Simulation summary

Within PBEsol on HSE06 geometries, the S–vacancy pair in alpha-germanium (at the measured lattice, charge +1, spin 1/2, about Cs symmetry, nucleus: Ge with 4 Ge at 2.44 to 2.48 Å, 5.85 Å from the atom with the most spin, mean of 2 alike) (remark: probably depends on the cell's size; sensitive to the k-mesh; rough, as it's sensitive to the k-mesh; the isotropic part lacks core polarization) is found to have an a_iso(⁷³Ge) of -7.56 MHz and an anisotropic ⁷³Ge hyperfine coupling constant b (A∥ = a + 2b) of -1.95 MHz.